First-principles data

bare Si(111), with adatoms and rest atoms (2×2), surface Si atom (bonded to 2 Si, and to 2 O of the adsorbate; 0.4 Å above the adsorbate-free surface's top heavy atom) beside reacted acetylacetone (enol) (split into C5H7O2 (on Si) and H (on Si)), coverage 0.65 per nm² | r2SCAN+rVV10 (remark: the real surface's full reconstruction is left out; other products may be lower) | Si–Si bond length: 2.43 Å | silicon–oxygen bond distance to the adsorbate: 1.74 Å